* hexagonal La₂O₃ (space group P3̄m1, No. 164), -1% biaxial strain in the (0001) plane: DFT-PBEsol (remark: doubtful) hole effective mass (harmonic mean over directions) 1.624 m_0
* Ga₄HfGeSi₂O₁₄ (space group Cm, No. 8): DFT (r2SCAN) average electron effective mass 0.38 m_0
* Cd2SSe (space group R-3m): rev-vdW-DF2 (remark: doubtful: it includes the strain energy of another functional's geometry) formation energy from the elements -0.55 eV/atom
* PdSi (space group P2₁3, No. 198), on the lattice of CoSi: DFT-PBE average nearest-neighbor distance ⟨d_NN⟩ 2.359 Å, ⟨d⟩ from the Pd site to its 13 NNs 2.541 Å
* ZnSiSe₃ (space group Cm, No. 8), at 2 GPa: rVV10 a 14.31 Å, b lattice parameter 3.593 Å, c 8.991 Å, crystal density 4.765 g cm⁻³, average nearest-neighbor distance ⟨d_NN⟩ 2.389 Å, minimum distance from Si to its nearest neighbors 2.295 Å
* defect chalcopyrite CdGa₂Se₄ (space group I4̄, No. 82), -1.5% biaxial strain in the (001) plane: revTPSS hole effective mass (harmonic mean over directions) 0.312 m_0
* ordered InGa₀.₅Al₀.₅O₃ (space group P6̄m2, No. 187): RPBE+D3 theoretical E_gap 1.69 eV
* ordered Ge₀.₇₅Si₀.₂₅ (space group P6₃mc, No. 186), +3% shear strain between [0001] and [1-100]: WC (remark: doubtful: the gap is so narrow that the bands may be crossed or inverted) theoretical smallest valence-to-conduction band gap at the same k-point 0.150 eV
* Zr₂VN₃ (space group C2/m, No. 12): MACE-MPA-0 (machine-learned potential) formation energy from the elements -1.45 eV/atom
* VSi (space group Cmmm, No. 65): DFT (LDA) electronic density of states near the Fermi level (within about 0.2 eV) 0.738 states/eV per atom, mean Fermi velocity ⟨v_F⟩ 4.431 10⁵ m/s
* SnPb₂S₃ (space group Immm, No. 71), +1.5% biaxial strain in the (001) plane: DFT-PBE lowest ω_opt(Γ) (< 0 if imaginary) -92.02 cm⁻¹
* WMoO6 (space group P4/nmm), at 5 GPa: DFT-PBE theoretical E_gap 0.20 eV